Computed values

formula & symmetry & functional & computed band gap E$_g$ [eV] \\
\hline
Ca$_2$Mg$_3$CdNiS$_7$ & R3m & HSE06 & 2.64 \\
FeAl$_2$Sb$_3$ & P3m1 & r2SCAN & 0.31 \\
NiSi$_2$ & Cmcm & r2SCAN & 0.00 \\
Al$_2$CO$_5$ & P$\bar{1}$ & HSE06+D3 & 7.33 \\